Calculated properties

According to r2SCAN+rVV10, a surface Ge atom (bonded to Si and Ge, and to F and N of the adsorbate; 0.4 Å below the adsorbate-free surface's top heavy atom) beside reacted NF3 (split into FN (on Ge and Si), F (on Si) and F (on Ge)) on pristine Si₀.₅Ge₀.₅(100) with buckled dimers in a p(2×2) arrangement (coverage 0.82 per nm²) (remark: one random arrangement of the alloy; other products may be lower) has a bond length Ge-Si of 2.40 Å, a bond length Ge-Ge of 2.45 Å, a bond length Ge-F (to the adsorbate) of 1.75 Å and a bond length Ge-N (to the adsorbate) of 1.88 Å.